| crystal | space group | system | theory | total net spin on aluminum atoms [electrons] | total net spin on nitrogen atoms [electrons] | total net spin on oxygen atoms [electrons] |
|---|---|---|---|---|---|---|
| alpha-Al2O3 | #167 | N–N complex (NO–NO), q = +2, S = 1, approximate C1 symmetry | r²SCAN on HSE06 geometries | 0.18 | 1.57 | 0.25 |
| AlN | - | vacancy–O complex (VAl–ON), charge state 0, S = 1, approximately Cs symmetry | hybrid DFT (HSE06) | 0.01 | 1.99 | 0.00 |